Ru substituting for Al at the Σ9 (221)[1-10] symmetric tilt grain boundary in CsCl-type NiAl, substituting for Al 1.4 Å from the boundary plane, one solute atom per 0.74 nm² by r2SCAN (remark: not checked against measurements; the solute relaxes over 1 Å off that site) => E_seg relative to a substitutional site in bulk NiAl (negative if bound) -0.33 eV
substitutional Ti_Ni at the coincidence boundary between NiAl (110) and bcc Ta (110), on the most compressed Ni site, 1 solute/0.70 nm², 2:3 surface cells, twisted by 0°, Ta strained by 0.1% and 0.1% in plane by r2SCAN (remark: not checked against measurements; an idealized interface, with no sites tried inside the Ta) => E_seg relative to a substitutional site in bulk NiAl (negative if bound) -0.04 eV
Ni-site Co at the coincidence interface of NiAl(110) on O-terminated α-quartz SiO2(0001), area per solute 1.74 nm², supercell with 15:8 surface cells, rotation angle 30°, in-plane strains in SiO2 of 2.9% and 0.8% by r2SCAN (remark: not checked against measurements; an idealized interface, with no sites tried inside the SiO2; the partner has distorted) => segregation energy at the most stable site, relative to a substitutional site in bulk NiAl (negative = favorable segregation) -0.15 eV
substitutional Cu_Al at the coincidence boundary between NiAl (110) and two graphene sheets, one solute atom per 1.04 nm², matched at 9:20 surface cells, rotated by 30°, graphene strained by 0.8% and -1.2% by rev-vdW-DF2 (remark: not checked against measurements; an idealized interface, with no sites tried inside the graphene) => segregation energy at the most stable site, relative to a substitutional site in bulk NiAl (negative = favorable segregation) 0.16 eV
P substituting for Al at the coincidence interface of NiAl(110) with N-terminated wurtzite AlN(000-1), substituting on the most open Al site, one solute atom per 0.93 nm², matched at 8:11 surface cells, rotated by 12.4°, AlN strained by 3.7% and -2.7% by r2SCAN (remark: not checked against measurements; an idealized interface, with no sites tried inside the AlN) => E_seg relative to a substitutional site in bulk NiAl (negative if bound) -0.11 eV
substitutional Ti on Al sites at the NiAl(110)/TaN(0001) interface (WC-type TaN, Ta-terminated), most compressed Al site, solute density 1/1.51 nm⁻², coincidence cell 13:20, twist 16.1°, ε(TaN) = 1.5%, -0.6% by r2SCAN (remark: not checked against measurements; an idealized interface, with no sites tried inside the TaN) => E_seg relative to a substitutional site in bulk NiAl (negative if bound) 0.29 eV